Task: estimate the r2SCAN+rVV10 result for CoTa2Se6 (P-1).
Answer: states at Fermi level with spin-orbit coupling 0.18 per eV per atom

Q: What does DFT (r2SCAN) give for the (110) surface of Pb3ZrTi2O9 (Pmm2, orthorhombic) (top layer a half-occupied layer of O, then PbTiO, 2 O and PbZrO)?
A: The surface energy is 0.83 J/m2.

Q: What does hybrid DFT (HSE06) give for the fluorine-fluorine pair (F_i–F_i) in low quartz (SiO2) (remark: the host may rearrange around F_i–F_i(0))?
A: The transition level above valence band (0/-2) is 3.36 eV and the transition level below conduction band (0/-2) is 4.43 eV.

Q: What does DFT (r2SCAN) give for P migration by the interstitial mechanism in GeO2 (P3121) (α-quartz, charge +5)?
A: The migration barrier (along [0 0 1]) is 2.29 eV and the upper bound on the migration barrier (in all three dimensions) is 2.59 eV.

Task: estimate the DFT (r2SCAN) result for the (11-1) surface of Ag3P11 (Cm, monoclinic) (top layer a half-occupied layer of Ag, then AgP, from the bulk band edges).
Answer: ionization energy 4.89 eV

Task: estimate the DFT (r2SCAN) result for the (101) surface of CuRhSiS4 (Imma, orthorhombic) (top layer Si, then Cu and, on the other side, top layer Cu, then 3 S).
Answer: mean surface energy 0.91 J/m² and mean tensile surface stress averaged over directions 0.0 N/m

Q: What does r2SCAN on a learned potential's paths give for calcium diffusion via vacancies in titanite-type CaGe2O5 (C2/c, monoclinic) (ion charge: 2, path: the easiest)?
A: The migration barrier is 3.26 eV.

Q: What does r2SCAN+U give for the (10-11) surface of MnPtF6 (R-3, rhombohedral) (top layer a half-occupied layer of Mn, then F)?
A: The outer atoms move out from slab middle (Mn) is -1.35 Å.

Q: What does r2SCAN with HSE06 band edges give for Si on As's site in chalcopyrite MgSiAs2 (I-42d) (in the growth that favours it most)?
A: The formation energy with Fermi level at valence band top (charge +1) is 1.62 eV, the formation energy with Fermi level at valence band top (charge 0) is 1.70 eV and the formation energy with Fermi level at valence band top (charge -1) is 2.49 eV.

Task: estimate the DFT (r2SCAN) result for the (103) surface of LaNi2Si2 (I4/mmm, tetragonal) (top layer Ni, then Si).
Answer: work function 3.61 eV

Task: estimate the DFT (r2SCAN) result for the (101) surface of YCoGa5 (P4/mmm, tetragonal) (top layer Y, then Ga).
Answer: work function 2.87 eV

Task: estimate the DFT (r2SCAN) result for the (101) surface of tetragonal double perovskite Sr2GaSbO6 (top layer a half-occupied layer of Ga, then O).
Answer: outer atoms move out from slab middle (Ga) -0.65 Å